DFT results

| Formula | Space group | measured | Method | Remark | Result |
|---|---|---|---|---|---|
| Cl1 F3 Ge1 | #36 | - | hybrid DFT (HSE06) | - | calculated direct band gap 6.36 eV; calculated band gap with SOC 6.32 eV |
| Ag1 Al1 Se4 Zn2 | #121 | - | hybrid DFT (HSE06) | - | calculated direct band gap 2.22 eV; calculated band gap with SOC 2.14 eV |
| As2 In1 K2 Na1 | #72 | - | hybrid DFT (HSE06) | - | calculated direct band gap 1.42 eV |
| Ca₁₂Al₁₄O₃₃ (dodecacalcium hepta-aluminate) | #82 | Ca12Al14O33 (I-43d): band gap = 7.0 eV (stoichiometric insulating C12A7, approximate) | hybrid DFT (HSE06) | - | calculated direct band gap 3.17 eV |
| Ca1 Dy2 Te4 | #10 | - | hybrid DFT (HSE06) | 4f levels left out | calculated direct band gap 1.23 eV; calculated band gap with SOC 0.93 eV |
| Ag1 Cu1 Si1 Te4 Zn1 | #82 | - | hybrid DFT (HSE06) | - | calculated direct band gap 0.99 eV; calculated band gap with SOC 0.75 eV |
| O4 Sn1 V1 | #109 | - | hybrid DFT (HSE06) | - | calculated direct band gap 2.74 eV; calculated band gap with SOC 2.74 eV |
| zinc metagermanate ilmenite | - | - | DFT (r2SCAN) | - | calculated direct band gap 3.29 eV |